Relaxed structures from a DFT study of interstitial Na at the Cd core of the Frank partial of interstitial type in CdTe (F-43m)

They can include metastable forms and reference structures, such as a clean host or a free molecule. Learned potentials proposed many of the starting structures, and made any amorphous part.

The defect in the dipole's cell (Cd312NaTe312, net moment 1 μB), relaxed in r2SCAN:
625
Lattice="24.1519 -24.6526 0.0031 23.9229 24.6526 -0.1369 0 0 18.5481" pbc="T T T"
Cd 36.147 -7.967 -0.06
Cd 38.899 -4.842 -0.065
Cd 30.813 -3.403 -0.054
Te 39.032 -2.036 -0.081
Te 25.334 3.318 -0.053
Te 33.588 3.6 -0.099
Cd 28.071 4.226 -0.064
Te 19.883 7.144 -0.058
Te 28.059 7.091 -0.081
Cd 22.609 8.016 -0.071
Cd 30.719 8.144 -0.095
Cd 38.541 9.347 -0.108
Te 22.69 10.87 -0.087
Te 30.768 11.017 -0.107
Te 14.652 11.643 -0.053
Cd 25.385 11.795 -0.097
Cd 17.428 12.195 -0.072
Cd 33.299 12.352 -0.116
Te 25.431 14.639 -0.113
Te 17.4 15.025 -0.092
Cd 28.089 15.638 -0.115
Te 28.091 18.475 -0.127
Cd 27.946 -18.432 -0.019
Te 20.029 -15.696 -0.013
Te 27.943 -15.616 -0.019
Cd 30.634 -14.766 -0.017
Cd 22.662 -14.652 -0.021
Te 14.704 -12.479 0.026
Te 30.641 -11.952 -0.025
Te 22.645 -11.823 -0.019
Cd 33.412 -11.353 -0.03
Cd 17.277 -11.234 0.003
Cd 25.315 -10.853 -0.027
Te 9.515 -9.464 0.013
Te 33.367 -8.507 -0.041
Te 17.371 -8.393 0.002
Cd 12.064 -8.154 0.035
Te 25.336 -8.018 -0.031
Cd 19.949 -7.152 -0.016
Cd 28.041 -7.126 -0.039
Cd 6.781 -5.103 0.025
Te 19.972 -4.294 -0.016
Te 28.086 -4.286 -0.042
Cd 22.649 -3.3 -0.027
Te 6.734 -2.283 0.008
Cd 4.074 -1.391 -0.005
Te 30.842 -0.57 -0.048
Te 22.621 -0.443 -0.034
Cd 17.066 0.32 -0.025
Cd 25.346 0.462 -0.031
Te 17.035 3.333 0.024
Cd 19.765 4.26 -0.032
Te 11.874 8.559 0.03
Cd 14.713 8.776 -0.029
Te 12.235 -5.328 0.061
Cd 11.842 5.803 0.306
Cd 36.964 -0.184 0.575
Te 8.103 1.557 2.018
Cd 13.685 -1.028 2.103
Te 40.273 -5.815 2.216
Cd 43.027 -5.166 2.196
Te 16.015 -4.672 2.247
Te 43.203 -2.362 2.166
Cd 40.597 -1.375 2.166
Cd 8.079 -1.241 2.237
Cd 29.496 0.407 2.228
Te 40.683 1.426 2.166
Cd 37.908 1.952 2.214
Cd 5.402 2.395 2.189
Cd 45.545 2.407 2.159
Te 12.879 4.109 2.241
Cd 32.15 4.376 2.211
Te 37.447 4.681 2.167
Cd 40.056 5.803 2.189
Te 23.978 7.084 2.249
Te 32.095 7.272 2.243
Cd 26.686 8.019 2.237
Cd 34.556 8.734 2.212
Te 26.742 10.872 2.223
Te 18.657 11.082 2.248
Te 34.692 11.577 2.21
Cd 21.388 11.868 2.234
Cd 29.402 11.91 2.217
Te 21.424 14.706 2.215
Te 29.466 14.763 2.203
Cd 24.116 15.601 2.208
Cd 16.098 16.02 2.233
Cd 32.053 15.967 2.207
Te 24.123 18.434 2.189
Cd 26.773 19.419 2.192
Cd 24.155 23.229 2.174
Te 24.251 -23.254 2.286
Te 21.405 -19.435 2.308
Cd 24.032 -18.422 2.304
Te 16.058 -16.037 2.332
Te 31.941 -15.752 2.291
Te 23.977 -15.597 2.304
Cd 18.651 -14.877 2.318
Cd 26.635 -14.638 2.296
Te 34.701 -12.355 2.315
Te 18.678 -12.049 2.317
Te 26.637 -11.812 2.296
Cd 29.34 -10.951 2.293
Cd 21.29 -10.912 2.303
Te 37.442 -9.058 2.263
Te 21.324 -8.068 2.3
Te 29.351 -8.121 2.285
Cd 15.955 -7.528 2.292
Cd 32.101 -7.403 2.274
Cd 23.995 -7.072 2.293
Te 8.237 -5.855 2.321
Te 32.115 -4.547 2.255
Te 24.037 -4.225 2.285
Cd 34.925 -4.036 2.305
Cd 18.57 -3.389 2.304
Cd 26.748 -3.307 2.274
Te 2.869 -2.398 2.331
Te 18.514 -0.503 2.3
Te 26.751 -0.455 2.285
Cd 21.217 0.48 2.28
Te 21.184 3.342 2.284
Te 29.479 3.297 2.252
Cd 23.928 4.228 2.266
Cd 15.666 4.594 2.266
Te 5.068 5.206 2.281
Cd 7.714 6.095 2.286
Te 15.857 7.511 2.277
Cd 18.61 8.224 2.26
Cd 13.356 12.734 2.265
Cd 13.298 -11.73 2.354
Te 13.436 -8.894 2.376
Cd 10.813 -4.597 2.377
Te 34.853 -1.132 2.361
Cd 10.555 9.476 2.381
Te 10.892 -1.758 2.472
Cd 37.038 -0.11 3.963
Te 39.096 -2.037 4.448
Cd 38.942 -4.831 4.517
Cd 44.446 -1.417 4.498
Te 4.041 1.444 4.494
Te 44.406 1.391 4.513
Cd 8.988 2.362 4.55
Te 33.595 3.359 4.523
Cd 35.927 5.1 4.531
Te 41.434 5.085 4.525
Cd 11.799 5.471 4.451
Te 35.975 7.955 4.517
Cd 38.509 9.289 4.502
Te 30.766 11.018 4.545
Cd 25.387 11.801 4.541
Cd 33.305 12.341 4.543
Te 25.44 14.646 4.526
Cd 28.099 15.65 4.522
Cd 20.132 15.697 4.536
Te 20.153 18.517 4.522
Te 28.121 18.49 4.502
Cd 22.834 19.408 4.514
Te 22.915 22.236 4.498
Cd 25.545 -22.237 4.562
Te 25.319 -19.414 4.615
Cd 20.117 -18.505 4.642
Cd 27.956 -18.442 4.604
Te 20.036 -15.696 4.641
Te 27.939 -15.623 4.608
Cd 30.625 -14.769 4.592
Cd 22.665 -14.641 4.627
Te 30.64 -11.952 4.61
Te 22.652 -11.812 4.626
Cd 33.402 -11.32 4.632
Cd 17.265 -11.225 4.624
Cd 25.322 -10.838 4.617
Te 33.369 -8.482 4.603
Te 17.352 -8.379 4.608
Te 25.355 -8 4.613
Cd 36.161 -7.992 4.603
Cd 19.943 -7.169 4.618
Cd 28.06 -7.094 4.606
Cd 6.81 -5.07 4.617
Te 36.127 -5.127 4.642
Te 19.983 -4.309 4.603
Te 28.124 -4.246 4.596
Cd 14.702 -3.93 4.64
Cd 30.877 -3.43 4.577
Cd 22.656 -3.3 4.599
Te 6.857 -2.24 4.583
Cd 4.174 -1.374 4.622
Te 30.908 -0.536 4.582
Te 22.634 -0.444 4.591
Cd 17.117 0.417 4.626
Cd 33.625 0.416 4.61
Cd 25.355 0.466 4.594
Cd 41.772 2.295 4.596
Te 25.338 3.321 4.585
Te 16.988 3.372 4.584
Cd 28.07 4.228 4.557
Cd 19.745 4.26 4.592
Te 8.991 5.167 4.61
Te 19.88 7.144 4.581
Te 28.058 7.092 4.558
Cd 22.607 8.016 4.567
Cd 30.716 8.15 4.567
Te 11.857 8.315 4.633
Cd 14.663 8.74 4.579
Te 22.694 10.87 4.552
Te 14.614 11.603 4.587
Cd 17.393 12.162 4.565
Te 17.387 14.995 4.552
Te 14.713 -12.524 4.652
Te 9.513 -9.471 4.672
Cd 12.037 -8.108 4.697
Te 14.599 -1.072 4.691
Te 12.147 -5.275 4.766
Te 11.732 1.765 4.95
Cd 11.57 -1.096 5.098
Cd 37.689 1.85 5.755
Te 40.253 -5.802 6.845
Cd 43.004 -5.155 6.839
Te 43.144 -2.346 6.803
Cd 40.535 -1.364 6.772
Te 7.696 1.401 6.817
Te 40.359 1.421 6.832
Cd 45.645 2.402 6.817
Te 37.415 4.46 6.847
Cd 39.947 5.768 6.812
Te 29.453 14.762 6.848
Cd 24.117 15.603 6.844
Cd 32.034 15.979 6.847
Te 24.139 18.436 6.83
Cd 26.793 19.425 6.818
Cd 24.185 23.245 6.8
Te 24.351 -23.236 6.922
Te 29.222 -19.399 6.936
Cd 24.046 -18.417 6.936
Te 31.924 -15.711 6.923
Te 23.992 -15.593 6.941
Cd 18.611 -14.889 6.947
Cd 26.653 -14.636 6.933
Te 34.707 -12.399 6.927
Te 18.656 -12.054 6.946
Te 26.649 -11.807 6.933
Cd 21.272 -10.919 6.942
Cd 29.35 -10.938 6.928
Te 37.446 -9.072 6.921
Te 21.316 -8.072 6.938
Te 29.375 -8.103 6.923
Cd 32.125 -7.364 6.922
Cd 23.988 -7.071 6.928
Te 16.102 -4.749 6.939
Te 32.146 -4.499 6.914
Te 24.032 -4.221 6.922
Cd 34.929 -3.856 6.945
Cd 18.616 -3.377 6.921
Cd 26.745 -3.309 6.912
Te 2.901 -2.389 6.929
Te 18.556 -0.499 6.92
Te 26.767 -0.454 6.91
Cd 29.506 0.428 6.894
Cd 21.245 0.485 6.907
Cd 5.089 2.445 6.899
Te 21.174 3.347 6.91
Te 29.469 3.298 6.884
Cd 23.916 4.233 6.896
Cd 32.174 4.267 6.861
Cd 7.731 6.151 6.917
Te 23.975 7.086 6.887
Te 32.119 7.179 6.858
Te 15.832 7.497 6.912
Cd 26.68 8.019 6.873
Cd 18.604 8.22 6.899
Cd 34.574 8.672 6.854
Cd 10.557 9.411 6.923
Te 26.736 10.871 6.863
Te 18.65 11.076 6.884
Te 34.703 11.519 6.851
Cd 21.383 11.864 6.869
Cd 29.394 11.911 6.862
Cd 13.355 12.724 6.914
Te 21.425 14.703 6.857
Cd 16.098 16.033 6.867
Te 21.427 -19.443 6.958
Te 16.017 -16.067 6.962
Cd 13.304 -11.773 6.969
Te 13.451 -8.938 6.986
Cd 15.982 -7.6 6.955
Te 8.174 -5.845 6.97
Cd 8.095 -1.411 6.971
Te 34.87 -0.906 6.953
Cd 15.929 4.548 6.974
Cd 10.703 -4.519 7.1
Te 13.001 4.729 7.107
Te 10.77 -1.75 7.616
Te 12.042 2.145 7.655
Cd 37.035 0.016 8.584
Te 14.547 -0.908 8.825
Cd 9.248 2.524 8.815
Te 39.021 -2.03 9.049
Cd 44.436 -1.415 9.12
Te 44.335 1.397 9.097
Te 41.404 5.095 9.131
Cd 38.5 9.276 9.143
Cd 22.84 19.426 9.142
Te 22.913 22.256 9.117
Te 30.646 -11.943 9.249
Cd 33.417 -11.345 9.247
Cd 25.317 -10.845 9.25
Te 33.37 -8.495 9.236
Te 25.349 -8.007 9.245
Cd 36.146 -7.951 9.229
Cd 28.055 -7.109 9.242
Cd 38.917 -4.83 9.157
Te 28.105 -4.261 9.234
Cd 14.675 -3.752 9.165
Cd 30.849 -3.44 9.24
Cd 22.651 -3.302 9.243
Te 30.84 -0.553 9.248
Te 22.628 -0.445 9.232
Cd 17.063 0.318 9.245
Cd 25.352 0.462 9.223
Cd 41.691 2.301 9.157
Te 25.327 3.316 9.213
Te 33.54 3.286 9.207
Cd 28.056 4.228 9.2
Cd 19.762 4.259 9.24
Cd 35.834 4.993 9.158
Te 9.075 5.263 9.225
Te 19.877 7.144 9.217
Te 28.058 7.089 9.189
Te 35.993 7.857 9.157
Cd 22.601 8.018 9.203
Cd 30.732 8.106 9.171
Cd 14.716 8.771 9.246
Te 22.683 10.871 9.192
Te 30.772 10.984 9.166
Te 14.657 11.637 9.224
Cd 25.376 11.797 9.178
Cd 17.431 12.197 9.207
Cd 33.303 12.326 9.162
Te 25.424 14.641 9.169
Te 17.404 15.026 9.187
Cd 28.079 15.647 9.161
Cd 20.148 15.723 9.175
Te 20.155 18.543 9.158
Te 28.085 18.482 9.155
Cd 25.487 -22.22 9.293
Te 25.313 -19.399 9.263
Cd 20.099 -18.507 9.267
Cd 27.95 -18.427 9.257
Te 20.019 -15.698 9.264
Te 27.947 -15.61 9.257
Cd 30.637 -14.758 9.258
Cd 22.653 -14.651 9.255
Te 14.696 -12.535 9.296
Te 22.647 -11.821 9.257
Cd 17.261 -11.258 9.273
Te 9.517 -9.487 9.29
Te 17.369 -8.412 9.275
Cd 12.062 -8.165 9.309
Cd 19.944 -7.16 9.257
Te 12.235 -5.338 9.334
Cd 6.774 -5.096 9.301
Te 36.095 -5.078 9.253
Te 19.974 -4.3 9.256
Te 6.731 -2.277 9.29
Cd 4.07 -1.387 9.288
Cd 33.571 0.282 9.283
Te 3.964 1.432 9.258
Te 17.033 3.33 9.296
Te 11.876 8.558 9.304
Cd 11.843 5.802 9.578
Cd 37.75 2.021 10.185
Cd 40.481 -1.309 11.333
Te 8.117 1.559 11.294
Te 43.098 -2.313 11.42
Cd 13.689 -1.031 11.374
Te 37.451 -9.061 11.532
Te 40.245 -5.788 11.48
Cd 42.993 -5.126 11.467
Te 16.015 -4.682 11.517
Cd 34.921 -3.755 11.549
Cd 8.085 -1.239 11.513
Te 26.734 -0.464 11.547
Cd 21.213 0.476 11.544
Te 40.327 1.472 11.457
Cd 5.421 2.401 11.465
Cd 45.494 2.391 11.453
Te 29.443 3.302 11.528
Te 12.88 4.111 11.516
Cd 23.922 4.227 11.537
Cd 32.147 4.273 11.533
Cd 15.668 4.592 11.541
Cd 39.994 5.777 11.459
Te 23.971 7.081 11.52
Te 32.11 7.184 11.493
Cd 26.677 8.015 11.506
Cd 18.61 8.227 11.538
Cd 34.569 8.662 11.459
Te 26.736 10.868 11.492
Te 18.657 11.087 11.528
Te 34.705 11.512 11.472
Cd 21.386 11.875 11.514
Cd 29.392 11.911 11.47
Cd 13.361 12.732 11.538
Te 21.42 14.714 11.5
Te 29.462 14.763 11.469
Cd 24.111 15.61 11.488
Cd 16.101 16.047 11.502
Cd 32.047 15.971 11.467
Te 24.113 18.444 11.474
Cd 26.764 19.426 11.472
Cd 24.127 23.233 11.466
Te 24.21 -23.249 11.574
Te 21.405 -19.444 11.586
Cd 24.03 -18.417 11.58
Te 16.02 -16.063 11.6
Te 31.945 -15.746 11.564
Te 23.977 -15.593 11.577
Cd 18.621 -14.896 11.588
Cd 26.636 -14.629 11.568
Te 34.704 -12.349 11.591
Te 18.663 -12.065 11.59
Cd 13.299 -11.758 11.616
Te 26.647 -11.801 11.569
Cd 21.277 -10.923 11.575
Cd 29.35 -10.928 11.565
Te 13.438 -8.919 11.644
Te 21.318 -8.077 11.573
Te 29.377 -8.096 11.561
Cd 15.953 -7.54 11.56
Cd 32.133 -7.36 11.555
Cd 23.99 -7.079 11.566
Te 8.238 -5.853 11.59
Cd 10.815 -4.597 11.647
Te 32.151 -4.496 11.555
Te 24.031 -4.231 11.557
Cd 18.568 -3.394 11.574
Cd 26.742 -3.319 11.557
Te 2.844 -2.391 11.615
Te 35.007 -0.862 11.557
Te 18.511 -0.508 11.568
Cd 29.456 0.436 11.554
Te 21.18 3.338 11.555
Te 37.401 4.529 11.552
Te 5.077 5.211 11.554
Cd 7.722 6.101 11.56
Te 15.858 7.509 11.553
Te 10.895 -1.759 11.745
Cd 10.559 9.481 11.655
Te 39.163 -2.043 13.72
Cd 37.582 2.325 13.731
Cd 11.804 5.476 13.726
Cd 25.555 -22.231 13.819
Cd 36.155 -7.965 13.844
Te 36.105 -5.099 13.814
Cd 38.912 -4.833 13.807
Cd 44.347 -1.418 13.774
Te 4.046 1.446 13.76
Te 44.254 1.398 13.774
Cd 41.611 2.321 13.817
Cd 9.002 2.366 13.825
Te 33.516 3.269 13.847
Te 41.403 5.114 13.798
Te 28.052 7.09 13.822
Te 35.973 7.922 13.802
Cd 22.609 8.013 13.844
Cd 30.707 8.154 13.783
Cd 38.523 9.28 13.791
Te 22.696 10.868 13.826
Te 30.762 11.02 13.79
Cd 25.389 11.8 13.814
Cd 17.394 12.18 13.84
Cd 33.299 12.345 13.772
Te 25.442 14.645 13.798
Te 17.379 15.016 13.828
Cd 28.1 15.65 13.79
Cd 20.122 15.724 13.812
Te 20.124 18.548 13.793
Te 28.123 18.49 13.772
Cd 22.812 19.425 13.789
Te 22.835 22.258 13.772
Te 25.329 -19.409 13.883
Cd 20.11 -18.508 13.908
Cd 27.965 -18.435 13.875
Te 20.022 -15.7 13.907
Te 27.942 -15.617 13.879
Cd 30.628 -14.761 13.863
Cd 22.654 -14.647 13.897
Te 14.705 -12.534 13.927
Te 30.643 -11.945 13.881
Te 22.645 -11.818 13.897
Cd 33.404 -11.308 13.906
Cd 17.259 -11.231 13.899
Cd 25.317 -10.848 13.89
Te 9.512 -9.469 13.926
Te 33.369 -8.47 13.882
Te 17.346 -8.385 13.881
Te 25.346 -8.011 13.886
Cd 19.937 -7.175 13.89
Cd 28.052 -7.114 13.884
Cd 6.812 -5.069 13.888
Te 19.975 -4.315 13.875
Te 28.095 -4.269 13.879
Cd 14.704 -3.933 13.909
Cd 30.841 -3.453 13.882
Cd 22.648 -3.307 13.872
Te 6.856 -2.239 13.854
Cd 4.174 -1.372 13.893
Te 30.783 -0.566 13.89
Te 22.616 -0.451 13.858
Cd 36.971 -0.296 13.855
Cd 33.534 0.084 13.872
Cd 17.121 0.417 13.898
Cd 25.331 0.464 13.859
Te 25.324 3.317 13.857
Te 16.989 3.371 13.859
Cd 28.054 4.225 13.861
Cd 19.747 4.259 13.867
Cd 35.67 5.112 13.856
Te 8.996 5.17 13.884
Te 19.881 7.143 13.856
Te 11.861 8.319 13.906
Cd 14.668 8.743 13.854
Te 14.618 11.606 13.86
Cd 12.039 -8.112 13.957
Te 12.15 -5.278 14.034
Te 14.605 -1.075 13.961
Te 11.745 1.768 14.226
Cd 11.578 -1.092 14.37
Te 35.175 -0.942 16.019
Cd 45.627 2.393 16.019
Te 40.227 -5.782 16.143
Cd 42.977 -5.13 16.116
Cd 34.962 -3.798 16.104
Te 43.07 -2.316 16.111
Cd 40.446 -1.327 16.128
Te 7.703 1.4 16.086
Te 40.227 1.454 16.12
Cd 32.136 4.368 16.142
Te 37.396 4.464 16.098
Cd 39.945 5.777 16.116
Te 32.083 7.268 16.106
Cd 26.688 8.017 16.147
Cd 34.534 8.738 16.098
Te 26.741 10.87 16.132
Te 34.687 11.573 16.1
Cd 21.385 11.867 16.141
Cd 29.399 11.909 16.119
Te 21.425 14.707 16.12
Te 29.459 14.762 16.112
Cd 24.118 15.604 16.114
Cd 16.087 16.05 16.146
Cd 32.039 15.979 16.106
Te 24.137 18.439 16.09
Cd 26.793 19.423 16.088
Cd 24.17 23.243 16.05
Te 24.337 -23.237 16.16
Te 21.432 -19.448 16.21
Te 29.226 -19.397 16.208
Cd 24.05 -18.418 16.201
Te 31.925 -15.709 16.195
Te 23.992 -15.594 16.208
Cd 18.617 -14.888 16.223
Cd 26.653 -14.637 16.204
Te 34.707 -12.398 16.198
Te 18.653 -12.054 16.22
Cd 13.304 -11.756 16.241
Te 26.651 -11.809 16.205
Cd 21.27 -10.922 16.215
Cd 29.353 -10.937 16.202
Te 37.438 -9.063 16.168
Te 21.308 -8.076 16.211
Te 29.382 -8.104 16.197
Cd 15.982 -7.594 16.228
Cd 32.131 -7.337 16.203
Cd 23.98 -7.078 16.201
Te 8.179 -5.844 16.237
Te 16.1 -4.744 16.213
Te 32.169 -4.481 16.196
Te 24.014 -4.231 16.196
Cd 18.616 -3.375 16.195
Cd 26.725 -3.317 16.198
Te 2.888 -2.391 16.19
Cd 8.101 -1.412 16.24
Te 18.556 -0.498 16.196
Te 26.705 -0.464 16.181
Cd 21.245 0.484 16.184
Cd 5.098 2.448 16.164
Te 21.175 3.346 16.186
Te 29.46 3.292 16.165
Cd 23.919 4.228 16.179
Cd 15.93 4.549 16.249
Cd 7.735 6.153 16.191
Te 23.981 7.083 16.16
Te 15.835 7.499 16.188
Cd 18.606 8.223 16.173
Cd 10.558 9.414 16.195
Te 18.652 11.08 16.155
Cd 13.354 12.733 16.18
Te 16.019 -16.059 16.253
Te 13.449 -8.923 16.255
Cd 29.436 0.403 16.263
Cd 10.708 -4.518 16.368
Te 13.002 4.732 16.383
Te 10.775 -1.749 16.885
Te 12.044 2.149 16.934
Cd 37.619 1.907 17.451
Te 14.549 -0.902 18.103
Cd 9.245 2.524 18.091
Te 44.411 1.392 18.345
Cd 41.779 2.296 18.286
Cd 14.675 -3.746 18.441
Cd 44.456 -1.418 18.384
Na 33.68 0.519 18.37
Te 41.433 5.085 18.394
Cd 35.848 5.251 18.418
Te 35.988 8.06 18.418
Cd 20.147 15.716 18.44
Te 20.159 18.536 18.409
Cd 22.844 19.418 18.409
Te 22.93 22.247 18.379
Cd 25.484 -22.225 18.531
Te 25.309 -19.403 18.53
Cd 20.117 -18.504 18.523
Te 36.085 -5.103 18.458
Te 3.964 1.429 18.514
Te 9.073 5.263 18.501
